DFT results

DD-PBE0 on HSE06 geometries predicts that a defect pair of a F interstitial defect and a substitutional Ge impurity at the Ga site in wurtzite gallium nitride in P6_3mc, no. 186 (q = +1, S = 1/2, approximately C1 symmetry) (remark: this charge is never the stable one) has a net spin on all the F atoms of 0.07 electrons, a net spin on all the Ga atoms of -0.01 electrons, a net spin on all the Ge atoms of 0.00 electrons and a net spin on all the N atoms of 0.94 electrons.
ωB97M-V/SMD//B3LYP-D4 gives the aqueous cleavage of the Si-Si bond of SiH2(OH)-SiH3 (a cluster model of silicon) by HF2⁻ with NH4⁺ (3 further explicit waters, etchant at 1 mol/L, its parts already together, associative path) (remark: this method missed its lab check; no saddle was found, so a constrained structure stands in for it) a Gibbs energy of the first transition state relative to the separated reactants (Si-F forms and 2 H transfers, 25 °C) of 72.7 kJ/mol.
PW6B95-D3(BJ)//ωB97X-D3(BJ) gives the gas-phase ligand exchange Co(EtCp)2 + AlH3 → CoH(EtCp) + AlH2(EtCp) (remark: not checked against measurements) a reaction enthalpy at 298 K of 77.1 kJ/mol.
PBEsol predicts that the band of the antisymmetric deformation of CH3 bonded to N (8 modes per cell) at the reacting site after the step SiMe2(NMe2)2 → SiMe2(NMe2)* + NMe2* on clean (-111) surface of HfO2 in the monoclinic phase (cell covering 1.3 square nanometres) (remark: such values missed their lab check in r2SCAN+rVV10; the product may have lower forms) has a harmonic wavenumber (intensity-weighted mean) of 1417 cm-1.